Calculated properties

TiNbO4, film, in (110) orientation,, thickness ≈ 7 Å, indexed as {100} in the underlying tetragonal cell, S substituted for the outermost O
functional: PBEsol+DMFT
max. long-lived d moment (PM state): 0.344 Bohr magnetons
maximum instantaneous local moment of a d shell: 1.556 Bohr magnetons
quasiparticle mass enhancement: 1.324

K2NaLi3Ni2O4 (space group C222)
functional: DFT (r2SCAN)
formation energy from the elements: -1.32 eV atom⁻¹

RbHgF2Br (space group P21/m), (010) surface, 9.7 Å film
functional: DFT (LDA)
ionisation energy: 6.49 eV

Ni7PtAl4 (space group Pm)
functional: PET-OMat-S (machine-learned potential)
bulk modulus: 176 GPa

Y3Fe4Ga4 (space group I-42m), neutral Ga-site vacancy, supercell size: 33 atoms, reference: pure elements
functional: DFT (r2SCAN)
remark: doubtful: the cells may differ in a second way, such as a distortion that only some of them made, so their differences needn't come from the stated change
E_f: 1.80 eV

CdZn6Se7 (space group R3m), neutral Se vacancy (site 6 of 7), 42-atom cell
functional: hybrid DFT (HSE06)
computed widest gap in the density of states around EF: 2.040 eV
computed E_LUMO − E_HOMO: 2.040 eV

MgAs2P2 (space group P2_1/c)
functional: PET-OMat-S (machine-learned potential)
aggregate shear-wave velocity VS: 2.653 km/s
Debye temperature from elastic constants: 313.9 K

IrPt (space group I4_1/amd), (001) surface, 7.8 Å slab
functional: optPBE-vdW
work function Φ: 5.81 eV

Sr2Zn3SnGe4 (space group P-4m2), neutral Zn-on-Ge antisite (site 1 of 3), supercell size: 30 atoms, reference: pure elements
functional: DFT (r2SCAN)
remark: doubtful
E_f: 0.30 eV

Zr3Ti2TaN6 (space group C2/m), (010) surface, 14.0 Å slab
functional: HISS
density of states N(E) averaged over approximately EF ± 0.2 eV: 0.312 states/eV per atom

ZrAsS (space group C2/m), neutral Zr-site vacancy, supercell size: 30 atoms, reference: pure elements
functional: rMS-RPBEl
remark: doubtful: it includes the strain energy of another functional's geometry
E_f: 5.99 eV

NiAu4 (space group I4/m), (110) surface, 4.5 Å slab
functional: DFT (r2SCAN)
surface energy γ: 1.17 J m⁻²